1. NdPtGe [I41md]: PBE volumetric mass density 10.12 g cm⁻³, energy relative to competing phases 28 meV atom⁻¹, total DOS at the Fermi energy 0.69 per eV per atom
2. orthorhombic neodymium manganite, double counting: following, kelvin: 600: PBEsol+DMFT at 600 K (remark: 4f levels left out) proportion of states on the magnetic ions at that gap's poorer edge 65 %